Simulation summary

With DFT-r2SCAN, we obtain for Ti3Ir2Zn [P4/mmm] a 450 nm reflectance of 43 %, a 550 nm reflectance of 49 %, a 633 nm reflectance of 53 % and a 650 nm reflectance of 53 %.
Calculations on Cr1 Mo5 W4 [P4/mmm] with DFT-r2SCAN yield a 450 nm reflectance of 58 %, a 550 nm reflectance of 57 %, a 633 nm reflectance of 59 % and a 650 nm reflectance of 59 %.
With DFT-r2SCAN, we obtain for Au1 Ca2 P2 Pd1 [P-6m2] a 450 nm reflectance of 39 %, a 550 nm reflectance of 38 %, a 633 nm reflectance of 35 % and a 650 nm reflectance of 35 %.
Calculations on As1 La2 Pd2 Si1 [P-6m2] with DFT-r2SCAN yield a 450 nm reflectance of 37 %, a 550 nm reflectance of 31 %, a 633 nm reflectance of 46 % and a 650 nm reflectance of 47 %.
Calculations on O1 Zr2 [P42/mnm] with DFT-r2SCAN yield a 450 nm reflectance of 49 %, a 550 nm reflectance of 47 %, a 633 nm reflectance of 48 % and a 650 nm reflectance of 48 %.
Calculations on Cr2 V2 W3 [R-3m] with DFT-r2SCAN yield a 450 nm reflectance of 56 %, a 550 nm reflectance of 58 %, a 633 nm reflectance of 58 % and a 650 nm reflectance of 58 %.
Calculations on Pd5Cd [Cmmm] with DFT-r2SCAN yield a 450 nm reflectance of 59 %, a 550 nm reflectance of 65 %, a 633 nm reflectance of 68 % and a 650 nm reflectance of 69 %.
With DFT-r2SCAN, we obtain for Fe2 Ge2 Yb1 [I4/mmm] a 450 nm reflectance of 37 %, a 550 nm reflectance of 48 %, a 633 nm reflectance of 49 % and a 650 nm reflectance of 48 %.
With DFT-r2SCAN, we obtain for Co1 Ir2 [Immm] a 450 nm reflectance of 71 %, a 550 nm reflectance of 70 %, a 633 nm reflectance of 69 % and a 650 nm reflectance of 69 %.
Calculations on Cu1 Ga1 Mg14 [P-6m2] with DFT-r2SCAN yield a 450 nm reflectance of 88 %, a 550 nm reflectance of 89 %, a 633 nm reflectance of 88 % and a 650 nm reflectance of 88 %.
With DFT-r2SCAN, we obtain for As1 Ga2 Ti5 [Amm2] a 450 nm reflectance of 46 %, a 550 nm reflectance of 51 %, a 633 nm reflectance of 56 % and a 650 nm reflectance of 56 %.
Calculations on La2Cu3Al [P63/mmc] with DFT-r2SCAN yield a 450 nm reflectance of 63 %, a 550 nm reflectance of 66 %, a 633 nm reflectance of 63 % and a 650 nm reflectance of 63 %.
Calculations on Al2 Co2 Fe1 Ir2 Ti1 [P-4m2] with DFT-r2SCAN yield a 450 nm reflectance of 56 %, a 550 nm reflectance of 56 %, a 633 nm reflectance of 53 % and a 650 nm reflectance of 52 %.
Calculations on B1 Ti1 W1 [Fmmm] with DFT-r2SCAN yield a 450 nm reflectance of 52 %, a 550 nm reflectance of 55 %, a 633 nm reflectance of 52 % and a 650 nm reflectance of 52 %.
With DFT-r2SCAN, we obtain for Ac2 C1 Ge2 Sc2 [I4/mmm] a 450 nm reflectance of 39 %, a 550 nm reflectance of 41 %, a 633 nm reflectance of 44 % and a 650 nm reflectance of 45 %.
With DFT-r2SCAN, we obtain for Al1 Au2 Ca8 [C2/m] a 450 nm reflectance of 60 %, a 550 nm reflectance of 64 %, a 633 nm reflectance of 65 % and a 650 nm reflectance of 66 %.
Calculations on Ag1 Se3 Te1 [C2/m] with r2SCAN+rVV10 yield a 450 nm reflectance of 59 %, a 550 nm reflectance of 58 %, a 633 nm reflectance of 56 % and a 650 nm reflectance of 56 %.
Calculations on As3 Sn1 [R-3m] with DFT-r2SCAN yield a 450 nm reflectance of 50 %, a 550 nm reflectance of 48 %, a 633 nm reflectance of 47 % and a 650 nm reflectance of 47 %.
With DFT-r2SCAN, we obtain for Al5 Co2 Zr1 [I4/mmm] a 450 nm reflectance of 44 %, a 550 nm reflectance of 47 %, a 633 nm reflectance of 48 % and a 650 nm reflectance of 49 %.
Calculations on Ni1 Te1 V1 [P-3m1] with r2SCAN+rVV10 yield a 450 nm reflectance of 51 %, a 550 nm reflectance of 47 %, a 633 nm reflectance of 46 % and a 650 nm reflectance of 45 %.
With DFT-r2SCAN, we obtain for Ga4 In2 Sn3 [C2/m] a 450 nm reflectance of 86 %, a 550 nm reflectance of 86 %, a 633 nm reflectance of 85 % and a 650 nm reflectance of 85 %.
Calculations on La2 Pd1 Si1 [Amm2] with DFT-r2SCAN yield a 450 nm reflectance of 43 %, a 550 nm reflectance of 49 %, a 633 nm reflectance of 50 % and a 650 nm reflectance of 51 %.
With DFT-r2SCAN, we obtain for Ga3 Mg2 Zn3 [Pmmm] a 450 nm reflectance of 87 %, a 550 nm reflectance of 86 %, a 633 nm reflectance of 85 % and a 650 nm reflectance of 85 %.
With DFT-r2SCAN, we obtain for Cu2 Mg8 Pd1 [C2/m] a 450 nm reflectance of 78 %, a 550 nm reflectance of 79 %, a 633 nm reflectance of 79 % and a 650 nm reflectance of 78 %.